Simulation summary

| crystal | symmetry | functional | result |
|---|---|---|---|
| tetragonal Sc3Ru2Tl | P4/mmm, no. 123 | HSE06 | bulk modulus 110 GPa |
| trigonal Ti3SSe5 | P3m1, no. 156 | HSE06+D3(BJ) | bulk modulus 47 GPa |
| orthorhombic TaVGe | Imma, no. 74 | PBEsol | lowest optical phonon at the zone centre (negative if imaginary) 98.53 cm⁻¹ |
| hexagonal ordered Ta0.6Nb0.4N | P-6m2, no. 187 | SevenNet-0 (machine-learned potential) | formation energy -1.01 eV per atom |
| rhombohedral Al4N3As | R-3m, no. 166 | r²SCAN+rVV10 | density of states within about 0.2 eV of the Fermi level 0.133 states/eV per atom |
| cubic perovskite BaMoO3 | - | OFR2 | theoretical band gap 0.00 eV |
| trigonal Ce2O2S | P-3m1, no. 164 | HSE06 | volume 19.0 Å³ per atom |
| tetragonal ordered RuAl0.5Ga0.5 | P4/mmm, no. 123 | PET-OMat-S (machine-learned potential) | lowest optical phonon at the zone centre (negative if imaginary) 71.61 cm⁻¹ |